DFT results

We ran DFT-r2SCAN on GaMn₂AgTe₄ in I4̄2m, no. 121 (remark: not the ground state) and found that its E_f is -0.45 eV/atom.